Computed values

clean Cu(111) surface, reaction Ru(chd)(CO)3 → Ru(CO)3* + chd* (Ru(chd)(CO)3 = tricarbonyl(1,3-cyclohexadiene)ruthenium) at a full inhibitor layer of butanethiol (bound by BuSH → C4H9S* + ½ H2; 6.1 per nm²), in-plane cell area 1.48 nm²; rev-vdW-DF2//r2SCAN+rVV10 (remark: not checked against measurements; a surface atom is drawn up, over an unknown barrier; its electronic state is in doubt; the top may be a constrained point on the way into the layer); energy of the transition state with respect to the separated reactants 3.26 eV; ΔE‡ shift of the TS level by the inhibitor (inhibited − uninhibited, best site on each) 3.78 eV
Si(100)-(2×1), with one H on each dimer atom, carrying the product of Si-H* + Ru(EtCp)(dmpd) → Si-Ru(EtCp)* + Hdmpd, H2 adsorbed, 1.18 nm² cell, gas at 10 Pa; transition-state theory on optB88-vdW//r2SCAN+rVV10 (remark: not checked against measurements; the reference surface relaxed to a lower form); log10 of the equilibrium site occupancy (fraction of sites) by the intact molecule at 250 °C, neglecting reactions -4.6
Si0.5Ge0.5(100) surface in which each Si–Ge dimer has OH on Si and H on Ge, with the OH alternating between the two sides of the row, reaction Ge-H* + MoOCl4 → Ge-Cl* + MoHOCl3, in-plane cell area 1.22 nm²; HSE06-D3(BJ)//r2SCAN+rVV10 (remark: not checked against measurements; one random arrangement of the alloy); ΔE_rxn (separated reactants → separated products) -0.43 eV
methylated a-SiO2 (SiOCH model) with 2.8 Si-CH3 and 1.4 OH per nm², reaction [C2H3O2]* + Ru(acac)2(CO)2 → [C2H3O2]Ru(acac)2(CO)* + CO (Ru(acac)2(CO)2 = bis(acetylacetonato)dicarbonylruthenium) at a full inhibitor layer of acetic acid (bound by AcOH + OH* → C2H3O2* + H2O; 0.7 per nm²), surface cell area 1.45 nm², p = 10 Pa; transition-state theory on optB88-vdW//r2SCAN+rVV10 (remark: not checked against measurements; crowded by its periodic images; one patch of a glass that a learned potential made; the slab may have a lower form; with estimated vibrations); base-10 logarithm of the per-site net rate in s⁻¹ at 150 °C, assuming no competing reactions -22.6; base-10 logarithm of the per-site net rate in s⁻¹ at 250 °C, assuming no competing reactions -18.8; base-10 logarithm of the per-site net rate in s⁻¹ at 350 °C, assuming no competing reactions -16.3
W(110)-(2×1)-O (0.5 ML, threefold hollow sites), reaction C4H9S* → C4H8 + S* + H* at a full inhibitor layer of butanethiol (bound by BuSH → C4H9S* + ½ H2; 5.3 per nm²), in-plane cell area 1.70 nm²; transition-state theory on r2SCAN+rVV10 (remark: this method missed its lab check on layers' densities and losses; with estimated vibrations); log10 of the prefactor of desorption of the gaseous product in s⁻¹ at 250 °C 17.0
clean TiN(100) surface, reaction [C6H13S]* + Mo(CO)6 → [C6H13S]Mo(CO)5* + CO at a full inhibitor layer of hexanethiol (bound by HexSH → C6H13S* + ½ H2; 5.6 per nm²), surface cell area 1.78 nm², p = 10 Pa; transition-state theory on r2SCAN+rVV10 (remark: not checked against measurements; from a constrained structure, not a true saddle; with estimated vibrations); log10 of the reactive uptake coefficient at 250 °C -59.7
clean Ru(0001) surface, bis(ethylcyclopentadienyl)ruthenium adsorbed on a full inhibitor layer of butyl(dimethylamino)dimethylsilane (bound by SiMe2(nBu)(NMe2) → SiC8H20N* + ½ H2; 1.9 per nm²), less one molecule per cell,, in-plane cell area 1.57 nm²; optB88-vdW//r2SCAN+rVV10 (remark: not checked against measurements; the inhibitors move aside, over an unknown barrier); adsorption energy of the intact molecule, negative when bound -1.01 eV
bare noncrystalline HfO2, reaction Hf(NMe2)4 → Hf(NMe2)3* + NMe2* (Hf(NMe2)4 = tetrakis(dimethylamido)hafnium) at a full inhibitor layer of butanethiol (bound by BuSH → C4H9S* + H*; 0.8 per nm²), in-plane cell area 1.19 nm²; rev-vdW-DF2//r2SCAN+rVV10 (remark: not checked against measurements; an unconfirmed saddle; one patch of a glass that a learned potential made); energy of the transition state with respect to the separated reactants -1.51 eV; ΔE‡ (from the adsorbed state) 1.14 eV; ΔE‡ shift of the TS level by the inhibitor (inhibited − uninhibited, best site on each) 1.42 eV